Q: What does PBE give for L12 Ni3Fe in Pm-3m?
A: The density of states within about 0.2 eV of the Fermi level is 0.732 states/eV per atom, the spin polarisation near the Fermi level is -58.47 % and the largest spin moment on one atom is 2.942 μB.
In experiments on it, the ordered moment is 2.97 μB (Cu3Au type (L1_2), for Fe, 298 K, neutron diffraction and magnetization).

Q: What does HSE06 give for Na3As-type trisodium antimonide?
A: The computed band gap is 1.06 eV.
Measurements on Na3Sb (P63/mmc) find a band gap of 1.1 eV (hexagonal, Na3As type, n-type).

Q: What does rSCAN give for monoclinic WTi3Si2Ge2 in Pm (remark: doubtful: the average over energy may be far from the value at the Fermi level itself, and can even change the other way)?
A: The density of states within about 0.2 eV of the Fermi level is 0.485 states/eV per atom.

Task: estimate the vdW-DF-cx result for trigonal Pb3HfTi2O9 in P-3m1.
Answer: computed smallest direct gap 2.237 eV

Q: What does EDIP (force field) give for wurtzite carborundum (under biaxial strain of -0.75% in the (0001) plane)?
A: The energy relative to the unstrained cell is 1.889 meV/atom and the mean in-plane stress, positive in tension is -3.915 GPa.

Q: What does PBEsol give for trigonal Mg2AsCl in P3m1 (under biaxial strain of +1.2% in the (0001) plane)?
A: The lattice constant a is 4.080 Å, the lattice constant c is 6.454 Å, the density is 2.837 g/cm³, the mean distance to the nearest neighbour is 2.539 Å, the shortest distance from As to its first shell of neighbours is 2.602 Å and the longest distance from As to its first shell of neighbours is 2.693 Å.

Task: estimate the PBEsol result for Al3PAs2 in Imm2 (+1% uniaxial strain along [010]).
Answer: lattice constant a 3.965 Å, lattice constant b 12.01 Å, lattice constant c 5.572 Å, density 3.276 g/cm³, mean distance to the nearest neighbour 2.404 Å and shortest distance from Al to its first shell of neighbours 2.379 Å

Task: estimate the PBEsol result for cubic SrNbO3 (uniaxial strain ε = -1% along [001]).
Answer: density 5.884 g/cm³, mean distance to the nearest neighbour 2.167 Å, shortest distance from Sr to its first shell of neighbours 2.830 Å, longest distance from Sr to its first shell of neighbours 2.847 Å and mean transverse strain 0.212 %

Task: estimate the PBE result for Hf3Al3C5 in P63/mmc (+1% biaxial strain in the (0001) plane).
Answer: density of states within about 0.4 eV of the Fermi level 0.085 states/eV per atom, energy relative to the unstrained cell 3.638 meV/atom and mean in-plane stress, positive in tension 4.824 GPa

Task: estimate the LDA result for trigonal ordered Si0.5Ge0.5 in P3m1.
Answer: elastic Debye temperature 437.2 K

Q: What does LDA give for trigonal silver aluminium oxide in P3m1?
A: The density is 5.853 g/cm³, the mean distance to the nearest neighbour is 1.852 Å, the lattice constant a is 3.004 Å, the lattice constant c is 6.056 Å and the mean distance from the Al site to its 4 nearest neighbours is 1.795 Å.

Task: estimate the r²SCAN result for cubic Li3W4O12 in Im-3m.
Answer: formation energy -2.25 eV/atom

Task: estimate the r²SCAN result for hexagonal hafnium diboride in P6/mmm (at 16 gigapascals).
Answer: computed band gap 0.00 eV
In experiments on HfB2 (P6/mmm) at ambient pressure, the band gap is 0 eV (a metal, no gap).

Q: What does vdW-DF-cx give for cubic LuIn3 in Pm-3m (cell parameters taken from LaIn3) (remark: doubtful)?
A: The density of states within about 0.2 eV of the Fermi level is 0.409 states/eV per atom and the mean Fermi velocity is 8.121 10⁵ m/s.

Q: What does PBE give for hexagonal close-packed elemental lithium (uniaxial strain ε = -1% along [11-20])?
A: The density of states within about 0.2 eV of the Fermi level is 0.492 states/eV per atom, the mean Fermi velocity is 7.649 10⁵ m/s, the energy relative to the unstrained cell is 0.088 meV/atom and the uniaxial stress, positive in tension is -0.085 GPa.

Task: estimate the PBE result for rocksalt titanium(III) nitride in Fm-3m (+2% biaxial strain parallel to (001), zero out-of-plane strain).
Answer: density of states within about 0.2 eV of the Fermi level 0.452 states/eV per atom, mean Fermi velocity 6.683 10⁵ m/s, energy relative to the unstrained cell 14.66 meV/atom and mean in-plane stress, positive in tension 12.56 GPa